With r2SCAN meta-GGA, we obtain for BaZnP2O7 (P-1) a distance to the next valence band of 0.05 eV. With r2SCAN meta-GGA, we obtain for SnIrTe (P2_1/c) a distance to the next valence band of 0.29 eV. Calculations on Tl2In3Br5 (C2/m) with r2SCAN+rVV10 yield a distance to the next valence band of 0.82 eV. With r2SCAN meta-GGA, we obtain for GaPO4·H2O (C2/c) a distance to the next valence band of 0.18 eV. With r2SCAN+rVV10, we obtain for Sr3GeSe4 (Pmm2) a distance to the next valence band of 0.84 eV. With r2SCAN meta-GGA, we obtain for dietzeite (Ca2CrO4(IO3)2·H2O) a distance to the next valence band of 0.00 eV. Calculations on C12H18CdN10O10P2 (P-1) with r2SCAN+rVV10 yield a distance to the next valence band of 0.09 eV. With r2SCAN+rVV10, we obtain for C10H19NO (P2_1) a distance to the next valence band of 0.00 eV. Calculations on C15H12F3N3 (P-1) with r2SCAN+rVV10 yield a distance to the next valence band of 0.00 eV. Calculations on InTa(PO4)2(SO4) (Cc) with r2SCAN meta-GGA yield a distance to the next valence band of 0.00 eV. Calculations on barium cyanate (R-3c) with r2SCAN meta-GGA yield a distance to the next valence band of 0.00 eV. With r2SCAN+rVV10, we obtain for C8H7NO3S (P2_1/m) a distance to the next valence band of 0.06 eV. Calculations on Cs6OS2 (P2_1/c) with r2SCAN+rVV10 yield a distance to the next valence band of 0.00 eV. Calculations on arsenic trisulfide (Pnma) with r2SCAN+rVV10 yield a distance to the next valence band of 0.00 eV. With r2SCAN meta-GGA, we obtain for Rb2K2Sb2O5 (Cm) a distance to the next valence band of 0.23 eV. Calculations on Rb2YGaBr6 (P2_1/c) with r2SCAN+rVV10 yield a distance to the next valence band of 0.00 eV.